Simulation summary

[hybrid DFT (HSE06)] amorphous Al2O3 on amorphous InGaZnO4, In atom (bonded to 4 O at 2.03 to 2.11 Å and 1 F at 2.28 Å; bonded to the added F; 1.3 Å into the amorphous InGaZnO4 from the interface) at an O vacancy with added H and F (charge +2; 0.1 Å into the amorphous Al2O3 from the interface) in a stack (remark: one small model of the interface; includes a wider rearrangement of the stack): intrinsic-atomic-orbital (IAO) charge of In (ground state) = 1.27 e
[hybrid DFT (HSE06)] amorphous InGaZn₄O₇ with an amorphous HfO₂ overlayer, In atom (bonded to 6 O at 2.12 to 2.25 Å; 4.1 Å from the defect's centre; 4.1 Å into the amorphous InGaZn4O7 from the interface) at a Zn vacancy with added H (charge -1; 1.4 Å into the amorphous InGaZn4O7 from the interface) in a stack (remark: one small model of the interface; includes a wider rearrangement of the stack; the passivant doesn't stay bonded at the defect): intrinsic-atomic-orbital (IAO) charge of In (ground state) = 1.08 e
[hybrid DFT (HSE06)] amorphous In₃GaZn₂O₈ with an amorphous Al₂O₃ overlayer, In atom (bonded to 5 O at 2.00 to 2.36 Å; 2.2 Å from the defect's centre; 0.2 Å into the amorphous Al2O3 from the interface) at an O vacancy (charge +2; 1.1 Å into the amorphous In3GaZn2O8 from the interface) in a stack (remark: one small model of the interface; includes a wider rearrangement of the stack): intrinsic-atomic-orbital (IAO) charge of In (ground state) = 1.25 e